Computed values

crystal & space group & case & method & work function [eV] \\
\hline
Bi₂Sb₂Se₃Te₃ & - & iodine-for-selenium substitution (I_Se) (3-fold site) in a sheet, site fraction 1/6 & PBEsol+D3 & 4.4 \\
Au₄MnY & - & (110) film, ≈8 Å thick, Au → Pd substitution at the outermost Au sites & HSE06 hybrid DFT & 3.8 \\
TaNbPd & P4/nmm & (100) surface, 8.2 Å film & DFT (PBEsol) & 4.0 \\
Mg4La2PtAg & Amm2 & (110) surface, 9.7 Å film & vdW-DF2 & 3.0 \\
In₃La₄(10-10) surface & R-3 & 8.4 Å thick & DFT-LDA & 3.3 \\
GeHfPt(10-10) surface & P-62m & 17.4 Å thick & HISS & 3.5 \\
Au₂Pd(11-20) surface & R-3m & 8.5 Å thick & DFT-LDA & 5.2 \\
Au₃Sb₂(11-20) surface & R-3m & 7.9 Å thick & DFT-LDA & 5.0 \\
ScPdAuAg & I-4m2 & (100) surface, 8.0 Å film & DFT (PBEsol) & 4.3 \\
CoPd(10-10) surface & P-3m1 & 4.6 Å thick & WC & 4.8 \\
MoNb₃Ru₂(100) surface & Cmmm & 8.9 Å thick & DFT (PBEsol) & 4.6 \\
Sc6Zn5Si & Cmmm & (010) surface, 7.0 Å film & r2SCAN meta-GGA & 4.0 \\
NbS₈Sn₃ & - & neutral tin-site vacancy (V_Sn) (site 2 of 2) in a sheet, calculated in a cell of 36 atoms & r2SCAN+rVV10 & 6.6 \\
ZrTiSn & P4/nmm & (001) surface, 7.7 Å film & DFT (PBEsol) & 3.7 \\
Hf2Nb3TiC6 & C2/m & (100) surface, 4.8 Å film & r2SCAN+SOC & 3.6 \\
AlCaPt(100) surface & P4/nmm & 8.4 Å thick & DFT (PBEsol) & 3.5 \\